We ran SevenNet-l3i5 (machine-learned potential) on La₂FeTe in R3̄m, no. 166 (on the lattice of La2GaTe) (remark: doubtful: it relaxed to a cell whose proportions differ from the given one's by over 8%) and found that its elastic stiffness constant C44 is 10.72 GPa, its ν_VRH is 0.322, its polycrystalline P-wave velocity is 2.326 km/s, its speed of sound (shear waves, polycrystal) is 1.193 km/s and its elastic Debye temperature θ_D is 123.4 K.
When Mg3PtGa3Ge2 in P-62m is calculated with PET-MAD-S 1.6 (machine-learned potential), the elastic stiffness constant C44 is 20.43 GPa, the ν_VRH is 0.357, the polycrystalline P-wave velocity is 3.961 km/s, the speed of sound (shear waves, polycrystal) is 1.869 km/s and the elastic Debye temperature θ_D is 240.1 K.
We ran MACE-MPA-0 (machine-learned potential) on Cr₈Ru in I4/mmm, no. 139 and found that its elastic stiffness constant C44 is 102.7 GPa, its ν_VRH is 0.260, its polycrystalline P-wave velocity is 6.662 km/s, its speed of sound (shear waves, polycrystal) is 3.796 km/s and its elastic Debye temperature θ_D is 548.0 K.
When Cd₂Hg₃Te₅ in R3m, no. 160 is calculated with Stillinger-Weber (force field), the elastic stiffness constant C44 is 14.87 GPa, the ν_VRH is 0.328, the polycrystalline P-wave velocity is 2.993 km/s, the speed of sound (shear waves, polycrystal) is 1.515 km/s and the elastic Debye temperature θ_D is 156.4 K.
When HgWO₄ in I4₁/a, no. 88 is calculated with r2SCAN (remark: doubtful: the cell is unstable against strain in DFT), the elastic stiffness constant C44 is 4.02 GPa and the ν_VRH is 0.449.
We ran PET-OMat-S (machine-learned potential) on Ti₃Co₃Ge₂Si in P6̄2m, no. 189 and found that its elastic stiffness constant C44 is 104.0 GPa, its ν_VRH is 0.287, its polycrystalline P-wave velocity is 6.429 km/s, its speed of sound (shear waves, polycrystal) is 3.514 km/s and its elastic Debye temperature θ_D is 490.3 K.
We ran MACE-MPA-0 (machine-learned potential) on HfMnCrO₆ in P312, no. 149 and found that its elastic stiffness constant C44 is 113.0 GPa, its ν_VRH is 0.290, its polycrystalline P-wave velocity is 7.016 km/s, its speed of sound (shear waves, polycrystal) is 3.813 km/s and its elastic Debye temperature θ_D is 573.5 K.
When WGe in P4/nmm, no. 129 is calculated with MACE-MPA-0 (machine-learned potential), the elastic stiffness constant C44 is 118.9 GPa, the ν_VRH is 0.269, the polycrystalline P-wave velocity is 5.139 km/s, the speed of sound (shear waves, polycrystal) is 2.890 km/s and the elastic Debye temperature θ_D is 385.5 K.
We ran MACE-MPA-0 (machine-learned potential) on LiBeP in P6₃/mmc, no. 194 and found that its elastic stiffness constant C44 is 23.63 GPa, its ν_VRH is 0.242, its polycrystalline P-wave velocity is 8.204 km/s, its speed of sound (shear waves, polycrystal) is 4.787 km/s and its elastic Debye temperature θ_D is 646.6 K.
When Ti₄Si₂CN in P3̄m1, no. 164 is calculated with MACE-MPA-0 (machine-learned potential), the elastic stiffness constant C44 is 131.9 GPa, the ν_VRH is 0.241, the polycrystalline P-wave velocity is 8.471 km/s, the speed of sound (shear waves, polycrystal) is 4.949 km/s and the elastic Debye temperature θ_D is 701.0 K.
We ran HISS on Mo₃Mg in Pm3̄n, no. 223 (remark: doubtful: the k-mesh, or the interpolation on it, may be too coarse) and found that its elastic stiffness constant C44 is -28.72 GPa.
We ran SevenNet-l3i5 (machine-learned potential) on MgNiSn₂O₆ in R3, no. 146 and found that its elastic stiffness constant C44 is 58.30 GPa, its ν_VRH is 0.308, its polycrystalline P-wave velocity is 6.247 km/s, its speed of sound (shear waves, polycrystal) is 3.290 km/s and its elastic Debye temperature θ_D is 483.6 K.
When ZnIn₂GeAs₄ in I4̄2m, no. 121 (on the lattice of ZnIn2SnAs4) is calculated with SG4, the elastic stiffness constant C44 is 37.86 GPa, the ν_VRH is 0.247, the polycrystalline P-wave velocity is 4.068 km/s, the speed of sound (shear waves, polycrystal) is 2.359 km/s and the elastic Debye temperature θ_D is 261.3 K.
When CaMg2BN3 in I4/mmm is calculated with PET-OMAD-S (machine-learned potential), the elastic stiffness constant C44 is 26.31 GPa, the ν_VRH is 0.318, the polycrystalline P-wave velocity is 7.573 km/s, the speed of sound (shear waves, polycrystal) is 3.910 km/s and the elastic Debye temperature θ_D is 568.8 K.
When BaPbI in R-3m is calculated with SevenNet-0+D3(BJ) (machine-learned potential), the elastic stiffness constant C44 is 6.07 GPa and the ν_VRH is 0.300.
When ScPt₅As in P4/mmm, no. 123 (on the lattice of YPt5As) is calculated with PET-OMat-S (machine-learned potential), the elastic stiffness constant C44 is 43.92 GPa, the ν_VRH is 0.339, the polycrystalline P-wave velocity is 3.719 km/s, the speed of sound (shear waves, polycrystal) is 1.835 km/s and the elastic Debye temperature θ_D is 236.8 K.
When NbCu7 in Fm-3m is calculated with PBEsol, the elastic stiffness constant C44 is 87.95 GPa, the maximum atom-resolved spin moment is 0.827 μ_B, the ν_VRH is 0.338, the polycrystalline P-wave velocity is 5.144 km/s, the speed of sound (shear waves, polycrystal) is 2.548 km/s and the elastic Debye temperature θ_D is 367.6 K.
We ran r2SCAN+rVV10 on HfVS₂Se₂ in P3̄m1, no. 164 (on the lattice of HfTaS2Se2) and found that its elastic stiffness constant C44 is -24.93 GPa and its maximum atom-resolved spin moment is 1.377 μ_B.
When Rb₂FeSe₂O₆ in R3̄m, no. 166 (on the lattice of K2FeSe2O6) is calculated with PBEsol, the elastic stiffness constant C44 is 16.82 GPa, the maximum atom-resolved spin moment is 3.474 μ_B, the ν_VRH is 0.331, the polycrystalline P-wave velocity is 4.848 km/s, the speed of sound (shear waves, polycrystal) is 2.439 km/s and the elastic Debye temperature θ_D is 331.4 K.
We ran rev-vdW-DF2 on Au₃Si in Pm3̄m, no. 221 and found that its elastic stiffness constant C44 is 3.98 GPa, its ν_VRH is 0.480, its polycrystalline P-wave velocity is 3.034 km/s, its speed of sound (shear waves, polycrystal) is 0.593 km/s and its elastic Debye temperature θ_D is 78.18 K.
We ran PET-OMAD-S+D3(BJ) (machine-learned potential) on AlAsSiS in P3m1, no. 156 (remark: doubtful: it relaxed to a cell whose proportions differ from the given one's by over 8%) and found that its elastic stiffness constant C44 is 16.31 GPa and its ν_VRH is 0.244.
We ran HSE06 on TlCrF₆ in R3̄, no. 148 and found that its elastic stiffness constant C44 is 39.91 GPa, its maximum atom-resolved spin moment is 2.581 μ_B, its ν_VRH is 0.106, its polycrystalline P-wave velocity is 3.177 km/s, its speed of sound (shear waves, polycrystal) is 2.110 km/s and its elastic Debye temperature θ_D is 282.4 K.
When ZrPd5Zn in P4/mmm is calculated with HSE06, the elastic stiffness constant C44 is 74.23 GPa, the ν_VRH is 0.332, the polycrystalline P-wave velocity is 4.652 km/s, the speed of sound (shear waves, polycrystal) is 2.334 km/s and the elastic Debye temperature θ_D is 308.0 K.
We ran SevenNet-l3i5 (machine-learned potential) on SrReF₆ in R3̄, no. 148 and found that its elastic stiffness constant C44 is 9.24 GPa, its ν_VRH is 0.252, its polycrystalline P-wave velocity is 2.540 km/s, its speed of sound (shear waves, polycrystal) is 1.463 km/s and its elastic Debye temperature θ_D is 176.9 K.